Simulation summary

wurtzite CoO(0001) with 5.7 bridging OH per nm² (a model of cobalt's native oxide), reaction [C2H3O2]* + MoO2Cl2 → Cl* + [C2H3O2]MoO2Cl* at a full inhibitor layer of acetic acid (bound by AcOH + OH* → C2H3O2* + H2O; 5.7 per nm²), less one molecule per cell,, 1.40 nm² cell by r2SCAN+rVV10 (remark: not checked against measurements) => reaction energy before product desorption, relative to the separated reactants -0.95 eV
trigonal Te (P3121), interstitial B by r2SCAN+rVV10 (remark: this charge state isn't settled) => Bader charge on B for defect charge state q = +3 -0.02 e